First-principles data

Within r²SCAN with semicore states, a Ga atom (bonded to 4 O at 1.80 to 1.88 Å) (the lower in coupling of 2 such) in non-crystalline In–Ga–Zn oxide with [In]:[Ga]:[Zn] = 1:3:2 (defect-free, quenched sample 5) (remark: such values missed their lab check; a learned potential made the glass) is found to have a ⁷¹Ga C_Q of -18.8 MHz.